{"compound": "BaThO3", "space_group": "Pnma, orthorhombic", "system": "element: O, temperature: 1200, vacancies: 2", "method": "PET-MAD, by classical dynamics", "remark": "an upper limit", "log10 of O's tracer diffusion coefficient (or its upper limit) at 1200 K with 2% of its sites empty, in dynamics under a universal potential [cm²/s]": -6.69, "log10 of O's ionic conductivity (or its upper limit) at 1200 K with 2% of its sites empty, in dynamics under a universal potential [S/cm]": -1.41}